Computed values

[r2SCAN] anti-CdCl2-type Cs2O (R-3m): ΔEf = -1.14 eV atom⁻¹; vs expt.: formation enthalpy -82.7 kcal/mol (298 K)